DFT results

| Crystal | System | Theory | Remark | Lower limit of log10 of the uptake rate on TiC(100) over that on HfO2 (250 °C) | Lower limit of log10 of the uptake rate on TiC(100) over that on HfO2 (350 °C) | Upper limit of log10 of the uptake rate on TiC(100) over that on HfO2 (250 °C) | Upper limit of log10 of the uptake rate on TiC(100) over that on HfO2 (350 °C) |
|---|---|---|---|---|---|---|---|
| bare TiC(100) versus amorphous HfO2 with 6.7 OH per nm² | initial uptake of tetrakis(dimethylamido)hafnium with no inhibitor, precursor at 10 Pa | transition-state theory on optB88-vdW//r2SCAN+rVV10 (no better than guessing on published processes) | r2SCAN+rVV10 missed its lab check on sticking probabilities; first steps on ideal surfaces, not a film's selectivity; one patch of a glass that a learned potential made; the limits are for a further step that takes 1 s or no time; this approach missed its lab check on selectivity; uptake on TiC(100) may be too high | -4.1 | -7.2 | 0.0 | 0.0 |